Simulation summary

We ran hybrid DFT (HSE06) on an O vacancy near the interface of amorphous SiO2 on amorphous InGaZnO4 (5.9 Å into the amorphous SiO2 from interface 2, total charge 0, reaction: Si-Si + a free H atom → Si• + H-Si, or a bridge of H) (remark: one path at one site in one model; not checked against measurements) and found that its ETS − EIS is 0.06 eV.
When a Si dangling bond (backed by two Si and one Ge, a centre of the Pb family) near the interface of SiO₂/Si₀.₇₅Ge₀.₂₅(001) strained to Si (0.9 Å into the Si0.75Ge0.25 from interface 1, total charge 0, reaction: Si-H + HF → Si-F + H2) is calculated with RPBE (remark: one path at one site in one model; not checked against measurements), the ETS − EIS is 1.40 eV.
We ran HISS on regular Si-Si bond near the SiO₂/Si(001) interface (0.2 Å into the amorphous SiO2 from interface 2, total charge +1, reaction: Si-H-Si → Si-Si + H on a nearby anion) (remark: one path at one site in one model; not checked against measurements) and found that its ETS − EIS is 1.80 eV.
When a Si dangling bond bonded to two C atoms and one N atom near the interface between nitrided SiO₂ and 4H-SiC(112̄0) (0.6 Å into the 4H-SiC from interface 1, total charge 0, reaction: Si-H + H′2 → Si-H′ + HH′) is calculated with hybrid DFT (HSE06) (remark: one path at one site in one model; an end point may not be fully relaxed; the path dips below its start; this method missed its lab check), the ETS − EIS is 2.13 eV and the reaction energy, ΔE is 0.33 eV.
We ran hybrid DFT (HSE06) on an O vacancy near the interface of amorphous Al2O3 on amorphous In3GaZn2O8 (1.3 Å into the amorphous In3GaZn2O8 from interface 1, total charge 0, reaction: the O vacancy + H2 → 2 H on its cations) (remark: one path at one site in one model; an end point may not be fully relaxed; not checked against measurements) and found that its ETS − EIS is 0.62 eV, its activation energy for the reverse reaction, Ea,r is 1.42 eV and its reaction energy, ΔE is -0.80 eV.
When an Al-N3 dangling bond near the polar Al₀.₂₅Ga₀.₇₅N/Si₃N₄ interfaces (0.7 Å into the Al0.25Ga0.75N from interface 1, the metal face, (0001), of Al0.25Ga0.75N against Si3N4, total charge 0, reaction: Al-H + H′2 → Al-H′ + HH′) is calculated with r2SCAN+rVV10 (remark: one path at one site in one model; more than one step, with one saddle converged; not checked against measurements), the ETS − EIS is 0.95 eV and the activation energy for the reverse reaction, Ea,r is 0.95 eV.
When a regular Al-O bond near the interface of Al2O3 on GaN(0001) (1.6 Å into the amorphous Al2O3 from interface 1, the Ga face, (0001), of GaN against Al2O3, total charge 0, reaction: Al-O + H2O → Al-OH + H-O) is calculated with HISS (remark: one path at one site in one model; the bonds that change differ from those named; more than one step, with one saddle converged; not checked against measurements), the ETS − EIS is 1.04 eV and the activation energy for the reverse reaction, Ea,r is 0.54 eV.
When nitrogen vacancy near the interface of silicon (001) with Si₂N₂O (0.2 Å into the Si from interface 1, total charge +2, reaction: H in the N vacancy → the vacancy + H on a nearby anion) is calculated with DFT (r2SCAN) (remark: one path at one site in one model; not checked against measurements), the ETS − EIS is 2.13 eV, the activation energy for the reverse reaction, Ea,r is 1.69 eV and the reaction energy, ΔE is 0.44 eV.
When the •Ge≡O3 defect near the GeO₂/Ge(111) interface (5.9 Å into the amorphous GeO2 from interface 2, total charge 0, reaction: Ge• + H2 → Ge-H + H) is calculated with RPBE (remark: one path at one site in one model; not checked against measurements), the ETS − EIS is 1.42 eV, the activation energy for the reverse reaction, Ea,r is 0.03 eV and the reaction energy, ΔE is 1.38 eV.
When a regular O atom near the interface of amorphous HfO2 on amorphous InGaZn4O7 (6.6 Å into the amorphous InGaZn4O7 from interface 2, total charge +1, reaction: O-H → H on another O, sought towards the channel's middle) is calculated with HISS (remark: one path at one site in one model; not checked against measurements), the ETS − EIS is 0.26 eV, the activation energy for the reverse reaction, Ea,r is 0.49 eV and the reaction energy, ΔE is -0.23 eV.
We ran hybrid DFT (HSE06) on Si dangling bond with two Si and one O back bonds near the interface of Si(001) with a HfO₂/SiO₂ stack (0.5 Å into the Si from interface 4, the lower (001) face of Si against SiO2, total charge 0, reaction: Si-F → bare Si + F in a nearby bond) (remark: one path at one site in one model; the bonds that change differ from those named; not checked against measurements) and found that its ETS − EIS is 2.76 eV, its activation energy for the reverse reaction, Ea,r is 0.76 eV and its reaction energy, ΔE is 2.00 eV.
When regular O atom near the a-Al₂O₃/a-InGaZnO₄ interface (6.6 Å into the amorphous InGaZnO4 from interface 2, total charge +1, reaction: O-H → H on another O, sought towards the channel's middle) is calculated with HISS (remark: one path at one site in one model; may include a change elsewhere in the stack; not checked against measurements), the ETS − EIS is 1.59 eV.
We ran hybrid DFT (HSE06) on a dangling bond of N3≡Si• type near the Si₃N₄ interface with both polar faces of GaN (1.0 Å into the amorphous Si3N4 from interface 2, the N face, (000-1), of GaN against Si3N4, total charge 0, reaction: Si-H + H2O → Si-OH + H2) (remark: one path at one site in one model; not checked against measurements) and found that its ETS − EIS is 1.88 eV, its activation energy for the reverse reaction, Ea,r is 1.50 eV and its reaction energy, ΔE is 0.37 eV.
When a regular In-O bond near the interface of a-Al₂O₃ deposited on bixbyite In₂O₃(001) (0.3 Å into the amorphous Al2O3 from interface 1, total charge 0, reaction: In-O + H2 → In-H + H-O) is calculated with hybrid DFT (HSE06) (remark: one path at one site in one model; the bonds that change differ from those named; not checked against measurements), the ETS − EIS is 0.22 eV.
When regular O atom near the a-HfO₂/a-InGaZnO₄ interface (0.7 Å into the amorphous HfO2 from interface 2, total charge +1, reaction: O-H → H on another O, sought towards the channel's middle) is calculated with HISS (remark: one path at one site in one model; the reactants have a lower arrangement; not checked against measurements), the ETS − EIS is 0.15 eV and the reaction energy, ΔE is -0.59 eV.
We ran HISS on ordinary Al–O bond in the vicinity of the interface of amorphous ZrO₂ on amorphous Al₂O₃ (1.0 Å into the amorphous Al2O3 from interface 1, total charge 0, reaction: Al-O + H2 → Al-H + H-O) (remark: one path at one site in one model; not checked against measurements) and found that its ETS − EIS is 0.23 eV, its activation energy for the reverse reaction, Ea,r is 0.35 eV and its reaction energy, ΔE is -0.12 eV.